With G₀W₀@r²SCAN (with r²SCAN's spin-orbit coupling added), we obtain for CaSn2O3 [Pnma, no. 62] a calculated smallest direct gap from G0W0 with spin-orbit coupling of 2.83 eV and a calculated difference between the direct and fundamental band gaps (G0W0+SOC) of 0.11 eV.
With G₀W₀@r²SCAN (with r²SCAN's spin-orbit coupling added), we obtain for GaSiCN [P3m1, no. 156] a calculated smallest direct gap from G0W0 with spin-orbit coupling of 4.39 eV and a calculated difference between the direct and fundamental band gaps (G0W0+SOC) of 0.00 eV.
With G₀W₀@r²SCAN (with r²SCAN's spin-orbit coupling added), we obtain for Ca3GeSe2S2 [P31] a calculated smallest direct gap from G0W0 with spin-orbit coupling of 1.90 eV and a calculated difference between the direct and fundamental band gaps (G0W0+SOC) of 0.00 eV.
Calculations on In2Ga4Al2SbAs7 [Pm, no. 6] with G₀W₀@r²SCAN (with r²SCAN's spin-orbit coupling added) yield a calculated smallest direct gap from G0W0 with spin-orbit coupling of 1.21 eV and a calculated difference between the direct and fundamental band gaps (G0W0+SOC) of 0.00 eV.